DFT results

1. H-loss channel forming TaCl⁻ in DEA to gaseous TaHCl: ωB97M-V//ωB97X-D3(BJ) (remark: not checked against measurements; includes a large, rough spin-orbit shift; a ground state's spin is unsure) thermodynamic threshold (T = 0 K) 1.64 eV
2. I⁺ fragment ion production via e⁻ + SiClI$_3$ → SiClI$_2$ + I⁺ + 2e⁻ in the gas phase: CCSD(T)//ωB97X-D3(BJ) (remark: not checked against measurements) thermodynamic threshold (T = 0 K) 13.09 eV
3. gas-phase DI process e⁻ + Fe(O$_2$CH) → Fe + O$_2$CH⁺ + 2e⁻ accompanied by isomerization of the fragment ion: r2SCAN-D4//ωB97X-D3(BJ) (remark: not checked against measurements; a ground state's spin is unsure) thermodynamic threshold (T = 0 K) 11.62 eV
4. gas-phase dissociative ionization e⁻ + ZnCpMe → ZnMe + Cp⁺ + 2 e⁻: r2SCAN-D4//ωB97X-D3(BJ) (remark: not checked against measurements) thermodynamic threshold (T = 0 K) 11.12 eV
5. gas-phase ion-pair formation e⁻ + AlCl3(NMe3) → AlCl2(NMe3)⁺ + Cl⁻ + e⁻: ωB97M-V//ωB97X-D3(BJ) (remark: not checked against measurements) thermodynamic threshold (T = 0 K) 7.60 eV
6. gas-phase electron-impact dissociative ionization e + MoCl$_2$(NH$_2$) → MoCl(NH$_2$)⁺ + Cl + 2e: PBE0-D3(BJ)//ωB97X-D3(BJ) (remark: not checked against measurements) thermodynamic threshold (T = 0 K) 11.85 eV
7. the gas-phase dissociative ionization e⁻ + AsHBr2 → AsBr2 + H⁺ + 2 e⁻: r2SCAN-D4//ωB97X-D3(BJ) (remark: not checked against measurements) thermodynamic threshold (T = 0 K) 16.25 eV
8. gas-phase dissociative ionization e⁻ + AlMeCl2 → AlMeCl + Cl⁺ + 2 e⁻: PBE0-D3(BJ)//ωB97X-D3(BJ) (remark: not checked against measurements) thermodynamic threshold (T = 0 K) 17.95 eV
9. Cl⁺ fragment ion production via e⁻ + PCl$_2$ → PCl + Cl⁺ + 2e⁻ in the gas phase: ωB97M-V//ωB97X-D3(BJ) (remark: not checked against measurements) thermodynamic threshold (T = 0 K) 16.38 eV
10. the gas-phase dissociative ionization e⁻ + Si(SiCl3) → Si + SiCl3⁺ + 2 e⁻: B2GP-PLYP-D3(BJ)//ωB97X-D3(BJ) (remark: not checked against measurements) thermodynamic threshold (T = 0 K) 10.52 eV
11. H⁺ fragment ion production via e⁻ + InH$_3$ → InH$_2$ + H⁺ + 2e⁻ in the gas phase: PBE0-D3(BJ)//ωB97X-D3(BJ) (remark: not checked against measurements) thermodynamic threshold (T = 0 K) 16.55 eV
12. gas-phase electron-impact dissociative ionization e + AsCl$_2$(SH) → AsCl(SH)⁺ + Cl + 2e: CCSD(T)//ωB97X-D3(BJ) (remark: not checked against measurements) thermodynamic threshold (T = 0 K) 11.04 eV